Relaxed structures from a DFT study of these cases:
- an O vacancy with added H and OH near the interface of SiO2 on the polar faces of 4H-SiC
- an O vacancy near the interface of SiO2 on the polar faces of 4H-SiC

They can include metastable forms and reference structures, such as a clean host or a free molecule. Learned potentials proposed many of the starting structures, and made any amorphous part.

A periodic cell (C91H10O63Si120, charge +2), relaxed in r2SCAN:
284
Lattice="11.0972 0 0 -0.4268 11.089 0 -0.8096 0.6209 25.9901" pbc="T T T"
C 4.059 4.646 0.505
C 4.928 1.647 0.648
C 3.17 7.634 0.624
C 7.959 1.05 0.735
C 0.971 5.311 0.726
C 6.157 6.872 0.698
C 8.274 9.037 0.698
C 10.848 0.122 0.761
C 1.884 2.393 0.757
C 10.011 3.062 0.784
C 7.032 3.9 0.776
C 9.182 6.076 0.813
C 0.181 8.298 0.801
C 5.302 9.825 0.781
C 2.316 10.569 0.754
Si 3.623 2.911 1.23
Si 2.753 5.863 1.165
Si 6.594 2.186 1.342
Si 5.737 5.14 1.289
Si 7.852 7.33 1.345
Si 4.877 8.093 1.326
Si 1.894 8.827 1.334
Si 7.032 10.331 1.265
Si 1.457 0.671 1.37
Si 0.603 3.589 1.378
Si 8.736 4.327 1.386
Si -0.227 6.594 1.43
Si 9.98 9.509 1.37
Si 4.031 11.053 1.354
Si 9.631 1.375 1.49
C 2.749 5.852 3.13
C 6.593 2.162 3.236
C 3.618 2.91 3.164
C 5.729 5.121 3.197
C 7.875 7.327 3.235
C 4.878 8.079 3.217
C 1.904 8.813 3.229
C 7.033 10.321 3.193
C 4.034 11.046 3.239
C 1.466 0.68 3.256
C 9.6 1.4 3.33
C 0.616 3.62 3.263
C 8.734 4.366 3.266
C -0.223 6.58 3.29
C 9.998 9.531 3.258
Si 3.183 1.189 3.844
Si 5.309 3.397 3.837
Si 2.336 4.135 3.817
Si 4.449 6.348 3.819
Si 1.494 7.08 3.845
Si 6.593 8.579 3.829
Si 6.17 0.441 3.853
Si 0.208 1.907 3.913
Si 8.297 2.643 3.887
Si 10.442 4.853 3.889
Si 7.437 5.603 3.851
Si 9.581 7.812 3.881
Si 3.607 9.316 3.852
Si 0.619 10.037 3.866
Si 8.726 10.764 3.89
C 5.311 3.391 5.749
C 2.335 4.133 5.742
C 4.456 6.347 5.736
C 6.594 8.572 5.741
C 6.17 0.434 5.757
C 3.184 1.184 5.754
C 0.199 1.908 5.797
C 8.295 2.645 5.78
C 10.438 4.858 5.781
C 7.442 5.603 5.757
C 1.488 7.08 5.754
C 9.584 7.816 5.772
C 3.61 9.312 5.753
C 0.624 10.041 5.766
C 8.725 10.772 5.781
Si 1.484 0.68 6.386
Si 9.58 1.414 6.387
Si 6.584 2.156 6.38
Si 3.608 2.903 6.375
Si 0.63 3.636 6.386
Si 8.725 4.371 6.379
Si 5.733 5.114 6.366
Si 2.761 5.852 6.373
Si -0.224 6.585 6.374
Si 7.87 7.332 6.364
Si 4.885 8.075 6.356
Si 1.909 8.809 6.37
Si 10.012 9.544 6.376
Si 7.015 10.29 6.378
Si 4.036 11.037 6.371
C 1.484 0.684 8.285
C 9.58 1.419 8.282
C 6.581 2.153 8.287
C 3.608 2.899 8.287
C 0.627 3.636 8.288
C 8.727 4.368 8.278
C 5.737 5.112 8.275
C 2.76 5.85 8.282
C -0.225 6.587 8.273
C 7.871 7.333 8.262
C 4.886 8.073 8.261
C 1.909 8.809 8.269
C 10.015 9.55 8.264
C 7.013 10.292 8.277
C 4.034 11.033 8.278
Si 7.872 0.928 8.898
Si 4.874 1.663 8.92
Si 1.906 2.413 8.916
Si 10.016 3.14 8.898
Si 7.017 3.875 8.889
Si 4.034 4.618 8.911
Si 1.056 5.356 8.905
Si 9.155 6.098 8.87
Si 6.16 6.844 8.879
Si 3.187 7.576 8.899
Si 0.2 8.318 8.873
Si 8.303 9.063 8.87
Si 5.306 9.795 8.897
Si 2.332 10.534 8.895
Si -0.656 11.277 8.881
C 7.875 0.93 10.812
C 1.904 2.422 10.839
C 10.016 3.138 10.822
C 7.021 3.866 10.803
C 4.039 4.619 10.834
C 1.057 5.353 10.823
C 9.15 6.096 10.775
C 6.159 6.846 10.783
C 3.188 7.577 10.817
C 0.2 8.318 10.763
C 8.306 9.071 10.764
C 5.305 9.794 10.815
C 2.327 10.535 10.796
C -0.653 11.279 10.771
C 4.864 1.658 10.857
Si 7.869 7.35 11.34
Si 1.475 0.684 11.395
Si 9.6 1.398 11.416
Si 6.579 2.141 11.427
Si 8.729 4.371 11.366
Si 5.758 5.117 11.39
Si -0.231 6.599 11.358
Si 4.889 8.073 11.443
Si 1.898 8.813 11.401
Si 10.025 9.554 11.363
Si 7.021 10.288 11.389
Si 3.599 2.912 11.496
Si 0.616 3.638 11.46
Si 2.766 5.858 11.451
Si 4.013 11.004 11.456
C -0.249 6.6 13.234
C 7.888 7.362 13.218
C 10.034 9.543 13.242
C 1.479 0.688 13.258
C 9.623 1.359 13.335
C 8.702 4.241 13.294
C 5.793 5.11 13.285
C 1.88 8.814 13.285
C 7.022 10.286 13.287
C 6.556 2.108 13.362
C 0.587 3.636 13.438
C 2.777 5.872 13.37
C 4.905 8.068 13.4
C 3.999 10.974 13.417
C 3.597 2.932 13.478
Si 10.396 4.931 13.842
Si 7.508 5.66 13.772
Si 9.599 7.833 13.827
Si 6.141 0.381 13.869
Si 8.295 2.507 13.909
Si 4.523 6.324 13.942
Si 1.439 7.107 13.893
Si 6.636 8.564 13.908
Si 0.623 10.055 13.881
Si 8.759 10.733 13.887
Si 3.15 1.16 13.968
Si 0.222 1.862 13.986
Si 5.356 3.418 13.973
Si 3.537 9.213 14.038
Si 2.274 4.205 14.068
C 8.854 5.028 14.866
H 1.231 7.16 15.338
H 8.331 2.477 15.376
O 9.483 7.95 15.457
O 0.662 10.213 15.528
O 8.741 10.534 15.532
O 2.945 1.029 15.596
O 0.41 1.653 15.643
O 5.592 3.643 15.594
O 4.797 6.171 15.562
O 6.929 8.705 15.569
O 5.778 11.229 15.646
H 8.646 4.322 15.662
O 1.975 4.488 15.671
O 3.336 8.94 15.66
H 6.122 10.291 15.762
Si 8.485 9.035 16.129
Si 1.516 0.543 16.231
Si 5.194 4.92 16.533
H 10.388 1.757 17.089
Si 2.393 5.125 17.117
O 2.437 6.741 17.089
Si 3.064 8.24 17.128
Si 6.2 0.726 17.292
O 7.404 1.755 17.371
O 3.877 4.539 17.381
O 4.823 1.458 17.662
O 6.275 5.297 17.657
O 8.692 8.964 17.694
O 4.533 8.157 17.791
O 1.212 11.507 17.825
O 9.979 1.485 17.922
O 6.024 10.37 17.953
O 2.083 9.115 18.065
O 1.503 4.569 18.339
Si 8.611 2.159 18.402
O 8.738 3.783 18.436
O 8.944 6.485 18.674
Si 5.533 8.999 18.723
Si 8.379 7.98 18.95
Si 1.457 10.329 18.951
Si 4.532 2.2 19.114
O 6.763 8.029 19.079
O 2.986 2.593 19.285
O 5.505 3.442 19.346
Si 5.897 5.008 19.257
Si 8.724 5.065 19.448
O 0.037 10.021 19.634
Si 1.876 3.698 19.678
H 4.836 5.88 19.749
O 8.162 1.486 19.793
O 4.784 9.471 20.048
O 7.252 5.181 20.116
O 5.009 1.087 20.168
O 0.53 2.975 20.206
O 2.482 10.682 20.172
O 9.037 8.598 20.266
O 9.826 4.851 20.593
Si 4.033 10.748 20.685
Si 10.08 9.701 20.824
O 2.435 4.656 20.882
Si 8.664 1.183 21.302
Si -0.51 3.603 21.303
O 9.237 10.995 21.304
O 9.52 2.489 21.741
O 1.05 6.713 21.743
O -0.234 9.035 22.067
O 7.334 0.951 22.209
Si 1.653 5.269 22.18
O 4.493 10.729 22.226
O 0.41 4.236 22.492
Si 0.195 7.647 22.758
Si 5.616 11.55 23.086
O 9.966 6.803 23.197
O 2.532 5.538 23.507
O 5.227 1.599 23.85
O 1.143 7.929 24.043
O 8.835 4.472 24.097
O 4.088 3.714 24.219
O 9.769 2.045 24.316
O 5.082 5.998 24.312
O 3.939 8.192 24.265
O 6.681 8.253 24.276
O 2.389 10.126 24.33
O 8.702 10.392 24.327
O 6.151 10.654 24.3
O -0.003 11.243 24.33
O 2.619 1.592 24.363
Si 9.59 5.889 24.472
Si 3.677 5.193 24.608
Si 4.065 2.223 24.756
Si 5.323 7.522 24.818
Si 2.444 8.571 24.762
Si 7.315 9.679 24.833
Si 1.497 11.327 24.899
Si 9.631 11.637 24.885
Si 8.799 3.134 25.044
O 7.45 2.146 25.327
O -0.091 5.677 25.285
O 8.55 6.777 25.355
H 0.994 3.028 25.652
H 6.255 4.51 25.671
H -0.65 8.87 25.695
H 4.46 10.455 25.679

A periodic cell (C91H10O63Si120, charge +2), relaxed in r2SCAN:
284
Lattice="11.0972 0 0 -0.4268 11.089 0 -0.8096 0.6209 25.9901" pbc="T T T"
C 4.065 4.638 0.505
C 4.932 1.637 0.643
C 3.174 7.63 0.627
C 7.959 1.045 0.735
C 0.974 5.306 0.726
C 6.161 6.868 0.701
C 8.279 9.029 0.71
C 10.85 0.115 0.766
C 1.886 2.388 0.757
C 10.012 3.056 0.783
C 7.034 3.895 0.779
C 9.184 6.07 0.817
C 0.184 8.293 0.803
C 5.303 9.819 0.786
C 2.317 10.564 0.756
Si 3.627 2.903 1.227
Si 2.756 5.858 1.163
Si 6.595 2.18 1.343
Si 5.741 5.135 1.292
Si 4.88 8.089 1.33
Si 1.897 8.822 1.336
Si 7.033 10.325 1.265
Si 1.459 0.667 1.372
Si 0.605 3.584 1.377
Si 8.738 4.322 1.389
Si -0.224 6.589 1.432
Si 7.855 7.324 1.352
Si 9.984 9.503 1.377
Si 4.033 11.047 1.356
Si 9.632 1.37 1.49
C 2.751 5.849 3.128
C 6.594 2.159 3.236
C 3.62 2.906 3.162
C 5.73 5.118 3.198
C 7.876 7.324 3.239
C 4.88 8.076 3.219
C 1.905 8.811 3.23
C 7.034 10.318 3.194
C 4.035 11.043 3.239
C 1.468 0.677 3.257
C 9.6 1.397 3.33
C 0.617 3.617 3.262
C 8.735 4.363 3.268
C -0.222 6.577 3.291
C 10 9.528 3.263
Si 3.185 1.187 3.844
Si 5.31 3.395 3.836
Si 2.337 4.132 3.814
Si 4.45 6.346 3.819
Si 1.496 7.078 3.845
Si 6.594 8.576 3.831
Si 6.171 0.439 3.853
Si 0.209 1.904 3.912
Si 8.297 2.641 3.886
Si 10.444 4.851 3.889
Si 7.439 5.6 3.853
Si 9.582 7.81 3.883
Si 3.608 9.313 3.852
Si 0.62 10.034 3.868
Si 8.726 10.761 3.892
C 5.311 3.391 5.748
C 2.335 4.134 5.739
C 4.456 6.348 5.735
C 6.594 8.572 5.742
C 6.17 0.433 5.757
C 3.185 1.183 5.754
C 0.199 1.908 5.796
C 8.296 2.645 5.779
C 10.439 4.859 5.779
C 7.443 5.604 5.757
C 1.489 7.081 5.753
C 9.585 7.816 5.774
C 3.609 9.312 5.753
C 0.624 10.04 5.769
C 8.725 10.772 5.782
Si 1.484 0.679 6.385
Si 9.58 1.414 6.386
Si 6.585 2.156 6.378
Si 3.608 2.904 6.371
Si 0.631 3.636 6.383
Si 8.727 4.372 6.376
Si 5.733 5.116 6.362
Si 2.761 5.852 6.371
Si -0.223 6.586 6.373
Si 7.87 7.334 6.365
Si 4.885 8.076 6.357
Si 1.909 8.809 6.372
Si 10.012 9.544 6.379
Si 7.014 10.29 6.379
Si 4.036 11.035 6.37
C 1.483 0.685 8.284
C 9.579 1.421 8.28
C 6.582 2.155 8.284
C 3.606 2.901 8.281
C 0.626 3.639 8.284
C 8.73 4.372 8.271
C 5.736 5.118 8.269
C 2.76 5.853 8.28
C -0.224 6.59 8.271
C 7.871 7.338 8.263
C 4.885 8.078 8.262
C 1.909 8.811 8.271
C 10.013 9.553 8.267
C 7.011 10.294 8.277
C 4.034 11.032 8.277
Si 7.873 0.927 8.896
Si 4.871 1.663 8.912
Si 1.904 2.415 8.91
Si 10.015 3.143 8.894
Si 7.019 3.883 8.876
Si 4.033 4.621 8.904
Si 1.056 5.358 8.902
Si 9.156 6.102 8.866
Si 6.16 6.849 8.876
Si 3.187 7.579 8.9
Si 0.2 8.322 8.875
Si 8.3 9.07 8.877
Si 5.306 9.798 8.901
Si 2.332 10.536 8.896
Si -0.657 11.28 8.882
C 7.875 0.93 10.809
C 4.859 1.66 10.842
C 1.899 2.425 10.83
C 10.013 3.141 10.818
C 7.023 3.879 10.781
C 4.039 4.624 10.826
C 1.058 5.356 10.819
C 9.152 6.103 10.767
C 6.16 6.856 10.779
C 3.189 7.582 10.819
C 0.199 8.325 10.765
C 8.301 9.084 10.776
C 5.304 9.798 10.824
C 2.325 10.539 10.799
C -0.654 11.286 10.771
Si 7.872 7.358 11.341
Si 1.473 0.689 11.396
Si 9.599 1.402 11.417
Si 6.58 2.154 11.388
Si 8.728 4.38 11.354
Si 5.76 5.127 11.37
Si 2.765 5.861 11.446
Si -0.23 6.604 11.354
Si 1.898 8.817 11.405
Si 10.023 9.563 11.368
Si 7.011 10.298 11.415
Si 3.593 2.914 11.475
Si 0.612 3.641 11.455
Si 4.891 8.076 11.454
Si 4.012 11.008 11.457
C -0.245 6.604 13.226
C 7.894 7.375 13.209
C 10.031 9.557 13.244
C 1.476 0.696 13.259
C 9.617 1.365 13.342
C 6.551 2.134 13.283
C 8.701 4.253 13.282
C 5.798 5.128 13.268
C 1.882 8.82 13.29
C 7.004 10.303 13.346
C 0.582 3.639 13.432
C 2.777 5.874 13.365
C 4.908 8.068 13.416
C 3.996 10.978 13.424
C 3.588 2.938 13.452
Si 10.396 4.938 13.834
Si 7.516 5.678 13.763
Si 9.607 7.841 13.825
Si 6.125 0.429 13.872
Si 8.28 2.521 13.876
Si 5.346 3.438 13.886
Si 4.521 6.323 13.937
Si 1.439 7.111 13.892
Si 0.622 10.061 13.885
Si 8.751 10.739 13.912
Si 3.144 1.166 13.966
Si 0.217 1.867 13.993
Si 6.64 8.561 13.958
Si 3.541 9.214 14.049
Si 2.267 4.207 14.055
C 8.854 5.03 14.859
H 8.26 2.484 15.348
H 1.233 7.153 15.336
O 5.575 3.556 15.548
O 9.546 7.96 15.452
O 0.678 10.223 15.529
O 8.726 10.521 15.548
O 5.99 0.869 15.615
O 2.947 1.062 15.601
H 5.841 1.863 15.608
O 4.802 6.101 15.55
O 6.996 8.555 15.58
O 0.407 1.654 15.652
H 8.647 4.318 15.651
O 1.969 4.471 15.66
O 3.338 8.931 15.669
Si 8.497 9.006 16.129
Si 1.524 0.552 16.239
Si 5.189 4.85 16.516
H 10.387 1.756 17.12
Si 2.396 5.097 17.107
O 2.459 6.71 17.075
Si 3.057 8.219 17.129
Si 6.218 0.733 17.324
O 3.872 4.473 17.358
O 7.408 1.778 17.461
O 6.287 5.206 17.628
O 8.771 8.956 17.689
O 6.071 10.29 17.651
O 4.51 8.13 17.823
O 1.238 11.494 17.831
O 4.856 1.363 17.895
O 9.993 1.481 17.959
O 2.053 9.077 18.055
O 1.499 4.568 18.335
Si 8.636 2.158 18.467
O 8.769 3.779 18.513
Si 5.589 9.024 18.6
O 8.979 6.486 18.703
Si 8.417 7.99 18.941
O 6.795 8.042 19
Si 1.48 10.308 18.953
Si 5.892 5.023 19.244
Si 4.51 2.217 19.262
O 2.952 2.595 19.306
O 5.47 3.478 19.422
Si 8.728 5.084 19.493
Si 1.849 3.708 19.686
H 4.838 5.939 19.663
O 0.066 10.032 19.661
O 8.174 1.455 19.838
O 4.958 9.688 19.901
O 7.236 5.225 20.109
O 0.49 3.009 20.212
O 2.545 10.618 20.155
O 9.037 8.624 20.269
O 4.908 1.215 20.447
O 9.794 4.879 20.674
Si 4.076 10.763 20.711
Si -0.998 9.705 20.84
O 2.424 4.657 20.887
Si 8.678 1.166 21.35
Si -0.527 3.616 21.341
O 9.277 11.001 21.346
O 9.511 2.493 21.774
O 1.054 6.704 21.76
O -0.221 9.025 22.078
O 7.349 0.91 22.245
Si 1.656 5.26 22.197
O 4.564 10.578 22.239
O 0.417 4.227 22.522
Si 0.199 7.639 22.772
Si 5.62 11.492 23.098
O 9.966 6.801 23.206
O 2.547 5.519 23.516
O 5.182 1.54 23.811
O 8.835 4.465 24.097
O 1.148 7.922 24.055
O 4.128 3.702 24.222
O 9.758 2.032 24.325
O 5.093 5.995 24.314
O 3.942 8.187 24.27
O 6.684 8.251 24.278
O 2.392 10.126 24.331
O 8.709 10.376 24.335
O -0.004 11.237 24.332
O 2.604 1.6 24.37
O 6.16 10.657 24.352
Si 9.588 5.883 24.476
Si 3.696 5.178 24.612
Si 4.067 2.206 24.747
Si 5.328 7.519 24.821
Si 2.449 8.57 24.767
Si 7.325 9.666 24.849
Si 1.496 11.326 24.902
Si 9.632 11.627 24.892
Si 8.791 3.128 25.045
O 7.432 2.154 25.324
O -0.092 5.671 25.287
O 8.547 6.768 25.359
H 0.994 3.021 25.652
H 6.258 4.506 25.675
H -0.649 8.868 25.698
H 4.459 10.449 25.684

A periodic cell (C91H10O63Si120, charge +2), relaxed in r2SCAN:
284
Lattice="11.0972 0 0 -0.4268 11.089 0 -0.8096 0.6209 25.9901" pbc="T T T"
C 4.057 4.642 0.481
C 4.927 1.64 0.624
C 3.166 7.635 0.604
C 10.844 0.122 0.738
C 7.952 1.05 0.713
C 1.879 2.392 0.735
C 0.965 5.31 0.701
C 6.153 6.873 0.677
C 8.275 9.033 0.687
C 2.31 10.57 0.733
C 10.005 3.06 0.759
C 7.026 3.899 0.756
C 9.177 6.075 0.794
C 0.178 8.299 0.78
C 5.296 9.824 0.763
Si 2.748 5.862 1.139
Si 3.62 2.906 1.204
Si 7.027 10.33 1.24
Si 6.588 2.184 1.322
Si 5.732 5.14 1.267
Si 7.848 7.329 1.33
Si 4.871 8.093 1.307
Si 1.891 8.828 1.315
Si 4.026 11.051 1.336
Si 1.453 0.671 1.35
Si 0.598 3.588 1.353
Si 8.73 4.326 1.364
Si -0.231 6.595 1.407
Si 9.979 9.509 1.353
Si 9.626 1.374 1.466
C 3.613 2.909 3.139
C 2.744 5.855 3.102
C 1.462 0.68 3.238
C 6.587 2.162 3.216
C 0.612 3.62 3.239
C 8.728 4.367 3.243
C 5.721 5.123 3.174
C 7.869 7.33 3.216
C 4.871 8.083 3.197
C 1.899 8.816 3.21
C 9.995 9.533 3.24
C 7.027 10.322 3.17
C 4.027 11.046 3.22
C 9.595 1.399 3.308
C -0.228 6.583 3.266
Si 6.163 0.44 3.831
Si 3.179 1.191 3.826
Si 5.302 3.4 3.813
Si 2.335 4.138 3.789
Si 7.43 5.607 3.827
Si 4.441 6.353 3.796
Si 1.491 7.084 3.823
Si 6.584 8.581 3.808
Si 3.6 9.318 3.838
Si 0.203 1.907 3.89
Si 8.291 2.644 3.86
Si 10.439 4.857 3.862
Si 9.575 7.814 3.86
Si 0.614 10.037 3.851
Si 8.719 10.762 3.868
C 6.162 0.431 5.735
C 3.18 1.188 5.739
C 5.305 3.397 5.723
C 2.339 4.141 5.711
C 7.432 5.612 5.727
C 4.447 6.357 5.71
C 1.486 7.088 5.73
C 6.582 8.577 5.717
C 3.6 9.318 5.743
C 0.194 1.911 5.778
C 8.29 2.646 5.754
C 10.436 4.865 5.75
C 9.577 7.819 5.751
C 0.616 10.043 5.755
C 8.717 10.768 5.762
Si 6.574 2.155 6.342
Si 0.638 3.647 6.344
Si 8.718 4.382 6.337
Si 5.721 5.127 6.336
Si -0.222 6.594 6.349
Si 7.857 7.343 6.34
Si 4.876 8.08 6.346
Si 1.481 0.683 6.367
Si 9.572 1.409 6.351
Si 3.606 2.908 6.359
Si 2.756 5.86 6.357
Si 1.901 8.812 6.366
Si 10.005 9.54 6.364
Si 7.005 10.287 6.359
Si 4.03 11.039 6.365
C 6.566 2.151 8.239
C 0.647 3.652 8.234
C 8.717 4.385 8.226
C 5.72 5.129 8.231
C -0.22 6.6 8.238
C 7.855 7.353 8.229
C 1.483 0.69 8.27
C 9.571 1.411 8.267
C 3.606 2.905 8.272
C 2.753 5.861 8.267
C 4.878 8.081 8.253
C 1.898 8.816 8.27
C 10.004 9.544 8.263
C 7.004 10.289 8.266
C 4.03 11.038 8.278
Si 7.827 0.924 8.845
Si 10.039 3.17 8.78
Si 6.983 3.881 8.821
Si 9.155 6.137 8.814
Si -0.639 11.256 8.838
Si 4.871 1.672 8.921
Si 1.906 2.423 8.904
Si 4.026 4.629 8.9
Si 1.05 5.371 8.895
Si 6.155 6.849 8.871
Si 3.18 7.585 8.901
Si 0.194 8.316 8.891
Si 8.289 9.064 8.888
Si 5.3 9.795 8.904
Si 2.328 10.538 8.9
C 10.054 3.15 10.671
C 6.978 3.869 10.685
C 9.152 6.134 10.673
C 7.849 0.933 10.811
C 1.9 2.433 10.823
C 4.029 4.632 10.817
C 1.042 5.361 10.813
C 6.157 6.849 10.775
C 3.18 7.593 10.817
C 0.179 8.323 10.795
C 8.289 9.071 10.801
C 5.311 9.801 10.821
C 2.315 10.55 10.802
C -0.651 11.274 10.775
Si 9.583 1.435 10.918
C 4.882 1.673 10.864
Si 8.712 4.38 11.113
Si 1.478 0.711 11.416
Si 5.758 5.117 11.384
Si 2.755 5.868 11.449
Si -0.265 6.581 11.391
Si 7.87 7.317 11.376
Si 1.885 8.823 11.422
Si 9.997 9.555 11.418
Si 4.02 11.014 11.449
Si 6.598 2.202 11.457
Si 3.597 2.927 11.489
Si 0.61 3.645 11.464
Si 4.89 8.073 11.454
Si 7.015 10.284 11.455
C 8.743 4.324 12.841
C 1.45 0.713 13.282
C 5.809 5.099 13.269
C -0.292 6.561 13.289
C 7.894 7.295 13.263
C 1.863 8.826 13.307
C 10.002 9.603 13.302
C 6.621 2.197 13.415
C 0.552 3.657 13.414
C 2.775 5.885 13.357
C 4.909 8.065 13.4
C 7.014 10.307 13.383
C 4.015 10.99 13.371
C 3.573 2.94 13.467
Si 7.629 5.474 13.793
Si 6.143 0.452 13.91
Si 3.161 1.161 13.918
Si 10.183 4.834 13.865
Si 4.543 6.31 13.931
Si 1.409 7.094 13.903
Si 9.586 7.827 13.852
Si 0.611 10.082 13.919
Si 8.335 2.95 13.996
Si 5.336 3.443 13.973
Si 2.238 4.229 14.043
Si 6.644 8.51 13.974
Si 3.547 9.212 14.031
Si 0.295 1.949 14.135
Si 8.716 10.771 14.063
C 9.563 1.516 14.199
C 8.671 4.52 15.169
H 9.524 1.48 15.309
H 1.245 7.169 15.351
O 9.52 7.872 15.486
O 3.167 0.887 15.588
O 5.5 3.626 15.61
O 4.785 6.164 15.56
O 6.943 8.464 15.61
O 0.68 10.292 15.565
O 5.74 0.498 15.661
H 4.714 0.585 15.736
O 0.8 1.83 15.72
O 1.992 4.514 15.652
O 3.353 8.962 15.663
O 8.662 10.388 15.66
Si 8.441 8.871 16.18
Si 1.672 0.568 16.277
H 8.645 4.606 16.252
Si 5.175 4.921 16.543
Si 2.387 5.137 17.101
O 2.439 6.752 17.089
Si 3.095 8.233 17.119
O 7.567 1.651 17.226
Si 6.285 0.697 17.279
O 3.865 4.565 17.417
O 6.262 5.268 17.681
O 8.726 8.845 17.736
O 4.556 8.143 17.797
O 6.152 10.302 17.802
O 4.971 1.393 17.89
O 10.052 1.495 17.925
O 1.341 11.515 17.876
O 2.115 9.098 18.07
O 1.48 4.576 18.316
H -0.267 1.803 18.403
Si 8.634 2.094 18.394
O 8.704 3.706 18.525
O 8.937 6.399 18.695
Si 5.599 9.009 18.658
Si 8.388 7.895 18.989
Si 1.503 10.29 18.977
O 6.772 8.005 19.117
O 2.983 2.596 19.248
Si 4.545 2.21 19.252
Si 5.875 5.034 19.285
O 5.481 3.477 19.45
Si 8.693 5.012 19.501
Si 1.875 3.7 19.638
O 0.049 10.016 19.611
O 8.071 1.392 19.745
H 4.826 5.931 19.754
O 4.878 9.624 19.938
O 0.51 2.952 20.132
O 7.227 5.191 20.159
O 2.496 10.6 20.232
O 9.092 8.495 20.291
O 4.881 1.184 20.435
O 9.804 4.812 20.641
Si 4.044 10.74 20.735
Si -0.999 9.65 20.8
O 2.42 4.626 20.865
O 9.21 10.927 21.241
Si 8.626 1.105 21.25
Si -0.517 3.542 21.28
O 9.515 2.403 21.658
O 1.029 6.659 21.74
O -0.189 9.025 22.05
O 7.327 0.886 22.195
Si 1.638 5.217 22.172
O 4.541 10.572 22.259
O 0.42 4.147 22.469
Si 0.2 7.626 22.745
Si 5.612 11.492 23.084
O 9.956 6.808 23.183
O 2.521 5.483 23.495
O 5.19 1.552 23.793
O 1.155 7.903 24.025
O 8.824 4.47 24.07
O 4.139 3.706 24.209
O 3.936 8.201 24.248
O 2.609 1.602 24.346
O 9.74 2.039 24.284
O 5.073 6.005 24.285
O 6.675 8.26 24.253
O 2.37 10.126 24.306
O 8.71 10.377 24.309
O 6.167 10.673 24.342
O -0.01 11.259 24.304
Si 9.575 5.889 24.452
Si 3.684 5.177 24.589
Si 4.069 2.209 24.728
Si 2.441 8.573 24.744
Si 5.318 7.526 24.797
Si 7.324 9.67 24.828
Si 1.489 11.334 24.878
Si 9.623 11.637 24.862
Si 8.782 3.134 25.02
O 7.425 2.159 25.304
O -0.106 5.673 25.262
O 8.534 6.774 25.335
H 0.988 3.023 25.629
H 6.248 4.508 25.651
H -0.653 8.875 25.674
H 4.45 10.453 25.661
